First-principles data

crystal	space group	system	method	result
Ga3Ca2Si	#8	-	r²SCAN	mass density 4.236 g cm⁻³; mean NN distance 2.767 Å; length of lattice vector a 10.75 Å; length of lattice vector b 4.290 Å; c-axis length 7.076 Å; lattice angle β of the conventional cell 130.3 °
Ga2AlN2P	P3m1	-	HSE	computed energy gap 0.0 eV
SrOCl	#12	with the lattice vectors of CaOCl	MN15-L	computed direct band gap 4.237 eV
BaH4O2BrCl	#8	-	GGA-PBEsol	average electron effective mass 0.50 mₑ